compound, case, functional, remark, result
otherwise H-covered Ge(110), "reaction CH3* + H* → CH4(g) (recombinative desorption) at two top atoms that face each other across a trough (Ge-CH3 and Ge-H), 1.36 nm² cell", rev-vdW-DF2//r2SCAN+rVV10, "r2SCAN+rVV10 missed its lab check on barriers; a state with two lone dangling bonds may have a lower, spin-polarized form", E_a from the start of the path 1.88 eV; reverse reaction barrier relative to the adsorbed product state 0.90 eV
α-cristobalite SiO2(101) with a single-silanol density of 4.9 nm⁻², "reaction O-H* + Al(OMe)3 → O-Al(OMe)2* + MeOH (first ligand exchange), 1.63 nm² cell", HSE06-D3(BJ)//r2SCAN+rVV10 with a ωB97M-V cluster correction, r2SCAN+rVV10 missed its lab check on barriers, intrinsic activation energy (adsorbed state to transition state) 0.40 eV; E(TS) − E(separated reactants) -1.50 eV; reverse barrier height measured from the adsorbed product state 1.16 eV; maximum rise in energy from any state to a later one on the full reaction and desorption profile 1.07 eV
"H/Si(110) surface, H-covered everywhere but the reaction site", "reaction Cl* + H* → HCl(g) (recombinative desorption) at two top atoms that face each other across a trough (Si-Cl and Si-H), 1.25 nm² cell", rev-vdW-DF2//r2SCAN+rVV10, r2SCAN+rVV10 missed its lab check on barriers, "barrier height 2.76 eV; reverse reaction barrier relative to the adsorbed product state -0.07 eV; maximum uphill energy along the full pathway through desorption, from any state to any later one 3.07 eV"